Simulation summary

We ran PBE0-D3(BJ) on r²SCAN+rVV10 geometries on the reaction Si-O + NH3 → Si-NH2 + H-O of one molecule with one Si-O bond in Hf2Si2O5N2 in the amorphous state (averaged over 3 representative bonds) (remark: barely checked against measurements; a learned potential made the glass; probably about 0.2 eV too low, to judge by coupled cluster on molecules; the search is unsure in glasses with a metal; a higher saddle may lie on the way; includes the molecule's move from another atom, where it may react more easily; at some sites a higher saddle may lie on the way) and found that its ΔE‡ relative to the molecule's lowest minimum beside the bond is 1.90 eV.
When adsorbed Si2H6 reacting with adsorbed Br to give adsorbed SiH3SiH2 plus adsorbed HBr on the Si-terminated (110) surface of Mo3Si precovered with 7.4 Br per nm² (surface cell area 1.35 nm²) is calculated with RPBE//rev-vdW-DF2 (remark: the layer rearranges into a higher form than its reference, and a lower one may exist; the barrier may be too low, as DFT didn't follow the whole path), the ΔE‡ from the separately adsorbed reactants is 2.09 eV.
When a substitutional Ge impurity at the Zn site in zincblende ZnSe (charge 0, atom: Se with 3 Zn at 2.44 Å and 1 Ge at 2.67 Å, 2.7 Å from the defect) is calculated with PBEsol ΔSCF on r²SCAN geometries (remark: such values missed their lab check, which had only other elements), the ΔEB(Se 3d) relative to the perfect crystal is -0.29 eV.
When the reaction Ti(CH3)2Cp2* → Ti(CH3)2(Cp)* + (Cp)* on Si-terminated C54-TiSi2(111) precovered with 5.5 I per nm² (1.82 nm² cell) is calculated with harmonic transition-state theory on r²SCAN+rVV10//rev-vdW-DF2 (remark: the same calculation in rev-vdW-DF2 missed its lab check on clean surfaces' barriers; DFT didn't follow the whole path; may be too fast, as any rise to the separated fragments isn't counted), the log10 of the unblocked reaction probability per gas-surface encounter at 300 °C (no blocking by the layer) is -11.6.
When adsorbed MoO2Cl2 on the clean (001) face of tetragonal W2N (isostructural with β-Mo2N) (molecularly adsorbed at 0.68 per nm²) is calculated with r²SCAN+rVV10 (remark: this method missed its lab check; the surface is metastable, as it has a lower form), the adsorption energy E_ads (negative = exothermic) is -6.95 eV.
When a substitutional Co impurity at the Al site in wurtzite AlN (charge -1, spin 3/2, about C3v symmetry, nucleus: Al with 4 N at 1.89 Å, 4.99 Å from the atom with the most spin) is calculated with PBEsol on HSE06 geometries, the aluminum-27 nuclear quadrupole coupling eQV_zz/h is 0.47 MHz and the atomic spin population (Voronoi partitioning) is 0.002 electrons.
We ran hybrid DFT (HSE06) on interstitial N adjacent to Bi on a lattice site in diamond cubic Si (space group Fd-3m, #227) (+1 charge state, S = 1/2, symmetry close to Cs) (remark: sensitive to the k-mesh) and found that its N↑ − N↓ summed over all Bi atoms is 0.07 electrons, its N↑ − N↓ summed over all N atoms is 0.03 electrons and its N↑ − N↓ summed over all Si atoms is 0.90 electrons.
When a single Sn adatom on Re(0001) is calculated with r²SCAN+rVV10 (remark: this method missed its lab check on metal adatoms), the Eb of the adatom relative to the free atom (negative = bound) is -4.361 eV.
We ran HSE06 on r²SCAN geometries on an O atom (bonded to 3 Ga; 3.54 Å from the defect) at interstitial H (charge -1; as a hydroxyl; nearest metals Zn at 2.3 Å, Ga at 2.4 Å, Ga at 2.5 Å, Zn at 2.6 Å and Ga at 3.3 Å) in amorphous oxide of Ga and Zn in the atomic ratio 2:1 (remark: such values missed their lab check; a learned potential made the glass; it may ionize in a larger cell; metals trap two of the electrons) and found that its ¹⁷O quadrupole coupling constant (C_Q) is 5.83 MHz.
When a Ga atom (bonded to 5 O; 2.62 Å from the defect) at an O vacancy (charge +2; the missing O was bonded to 3 Ga; nearest metals Ga at 1.8 Å, Ga at 1.9 Å, Ga at 2.6 Å, Ga at 3.2 Å and Ga at 3.3 Å) in amorphous oxide of Ga and Zn in the atomic ratio 5:1 is calculated with DFT (r2SCAN) (remark: such values missed their lab check; a learned potential made the glass; includes a lasting rearrangement of the glass), the ⁷¹Ga quadrupole coupling C_Q (eQV_zz/h) is -24.6 MHz and the EFG tensor asymmetry is 0.22.
When oxygen interfacial diffusion at the coincidence-lattice interface of Ir(111) against Ta-terminated WC-type TaN(0001) (16:13 coincidence cell, rotation angle 13.9°, TaN strained by 2.7% and 2.7%) is calculated with DFT (PBEsol) (remark: the same calculation in r2SCAN missed its lab check; an idealized interface), the Em of interstitial O along [-101] is 2.69 eV and the Em of interstitial O along [1-21] is 2.69 eV.
When the reaction O-GaCl2* + H2O → O-GaCl(OH)* + HCl (co-reactant's ligand exchange; following O-H* + GaCl3 → O-GaCl2* + HCl; the grafted Ga is bonded to one O and one OH of the surface) on wurtzite ZnO(0001) with a bridging hydroxyl coverage of 5.6 OH/nm² (1.08 nm² surface cell) is calculated with r²SCAN+rVV10 (remark: the polar slab has an unscreened field; the reference surface relaxed to a lower form), the zero-point vibrational energy (ZPVE) correction to the adsorption energy of the reactant before it reacts is 0.08 eV and the zero-point correction to ΔE_rxn, from the separated reactants to the separated products is -0.06 eV.
We ran DFT (PBEsol) on a monolayer of Ga2Se2Te adopting the α-In2Se3 structure, layer sequence Se–Ga–Te–Ga–Se from top to bottom (in a form that is polar, but stacked as AbBaC, on the polar form's lattice) (remark: not checked against measurements; rough, as the gap is nearly or fully closed; the gap closes away from the polar form, so it's sensitive to the k-mesh; the polar form is unstable) and found that its ΔE relative to the polar phase is 0.83 meV per 5-atom cell.
When the dissociation of [Hg(C2H3N3)(H2O)5]²⁺ into [Hg(C2H3N3)(OH)(H2O)]⁺, H⁺ and 3 H2O in water (ligand, in any protonation state: 1,2,4-triazole) is calculated with ωB97M-V/SMD//B3LYP-D4 with no outer waters and a literature proton hydration energy (remark: this method missed its lab check; the method's mean absolute error on like measurements is 4.1 log units), the ionisation constant pKa at 25 °C is -5.5 and the standard Gibbs energy of reaction (ΔrG°) at 25 °C is -31.4 kJ mol⁻¹.
When Hf0.5Zr0.5O2 (polar orthorhombic Pca2₁) doped with Er on 6.25% of the cation sublattice and charge-balanced by vacancies on 1.56% of O sites (epitaxial constraint: polar phase (111), biaxial strain +2%, orientation of lowest energy for this phase, 1 SQS, Hf15Zr15Er2O63) is calculated with r²SCAN+rVV10, the effective CN of Er is 6.3, the mean bond length at Er sites is 2.264 Å, the effective CN of Hf is 6.6, the mean bond length at Hf sites is 2.141 Å, the effective CN of Zr is 6.5 and the mean bond length at Zr sites is 2.149 Å.
When the etch step SF6(g) → 2 F (each on 2 Hf) + SF4 (on 1 O), with the surface's O-Hf formed, and Hf-O parted (SF6 breaking its S-F bond) on bare monoclinic HfO2(001) (1.06 nm² cell) is calculated with r²SCAN+rVV10 (remark: the surface is metastable, as it has a lower form), the F-S separation at the saddle point (bond broken in the reaction) is 2.27 Å and the minimum possible magnitude of the TS imaginary frequency is 229 cm^-1.